Simulation summary

Compound; System; Functional; Remark; ¹⁷O quadrupolar coupling constant C_Q [MHz]
a-InGaZnO4 (low density, 4.75 g/cc); "O atom (bonded to 2 In, 1 Ga and 1 Zn; 3.52 Å from the defect) at interstitial H (charge +1; as a hydroxyl; nearest metals Ga at 2.5 Å, In at 2.8 Å, In at 2.9 Å, In at 3.0 Å and In at 3.0 Å)"; LAK on r2SCAN geometries; "such values missed their lab check; a learned potential made the glass; includes a lasting rearrangement of the glass"; -1.08